{"compound": "La7Ta3W4O30", "space_group": "P-1", "method": "r²SCAN shifted to the HSE06 gap", "refractive index at 589 nm normal to the ac plane": 2.14, "principal refractive index at 589 nm (axis inclined 13° to c)": 2.15, "index of refraction for a-polarized light (589 nm)": 2.28}
{"compound": "Na2CeNiF8", "space_group": "P-1", "method": "r²SCAN+U shifted to the HSE06 gap", "589 nm refractive index along an indicatrix axis inclined at 32° to b": 1.57, "principal refractive index at 589 nm (24° from a)": 1.59, "principal refractive index at 589 nm (axis inclined 26° to c)": 1.67}
{"compound": "BaSn2F10", "space_group": "C2/c", "method": "r²SCAN shifted to the HSE06 gap", "refractive index n for 589 nm light polarised almost normal to the a–b plane": 1.50, "refractive index at 589 nm for light polarized along b": 1.50, "principal refractive index at 589 nm (5° from a)": 1.52}
{"compound": "BeSiAsP", "space_group": "I212121", "method": "r²SCAN shifted to the HSE06 gap", "index of refraction for a-polarized light (589 nm)": 3.23, "refractive index at 589 nm for light polarized along b": 3.23, "real part of the refractive index for E ∥ c at 589 nm": 3.24}
{"compound": "RbCuRhCl6", "space_group": "C2", "method": "r²SCAN+rVV10 shifted to the HSE06 gap", "principal refractive index at 589 nm (axis inclined 14° to c)": 1.85, "principal refractive index at 589 nm (17° from a)": 2.03, "refractive index at 589 nm for light polarized along b": 2.05}
{"compound": "Na2Sc2ThTe6", "space_group": "C2/m", "method": "r²SCAN+rVV10 shifted to the HSE06 gap", "RI (λ = 589 nm, ⊥ ab plane)": 2.89, "refractive index at 589 nm for light polarized along b": 3.57, "index of refraction for a-polarized light (589 nm)": 3.63}
{"compound": "lithium tetrahydrogallate", "space_group": "Cmcm", "method": "r²SCAN shifted to the HSE06 gap", "index of refraction for a-polarized light (589 nm)": 1.77, "refractive index at 589 nm for light polarized along b": 1.80, "real part of the refractive index for E ∥ c at 589 nm": 1.75}
{"compound": "PuHCl", "space_group": "R-3m", "method": "r²SCAN+rVV10 shifted to the HSE06 gap", "ordinary refractive index at 589 nm": 2.43, "real part of the refractive index for E ∥ c at 589 nm": 2.54}
{"compound": "RbMnNpBr6", "space_group": "P-31c", "method": "r²SCAN+U+rVV10 shifted to the HSE06 gap", "ordinary refractive index at 589 nm": 1.77, "real part of the refractive index for E ∥ c at 589 nm": 1.73}
{"compound": "Sr2Ag2AsP", "space_group": "P-6m2", "method": "r²SCAN shifted to the HSE06 gap", "ordinary refractive index at 589 nm": 3.93, "real part of the refractive index for E ∥ c at 589 nm": 3.49}
{"compound": "iron(III) arsenate", "space_group": "P3121", "method": "r²SCAN+U shifted to the HSE06 gap", "ordinary refractive index at 589 nm": 1.79, "real part of the refractive index for E ∥ c at 589 nm": 1.83}
{"compound": "Sr2RhTeO6", "space_group": "C2/m", "method": "r²SCAN shifted to the HSE06 gap", "principal refractive index at 589 nm (7° from a)": 2.07, "refractive index n for 589 nm light polarised almost normal to the a–b plane": 2.20, "refractive index at 589 nm for light polarized along b": 2.26}